We ran r²SCAN on TiCo6Si6 in P6/mmm, hexagonal and found that its volume is 11.4 Å³/atom.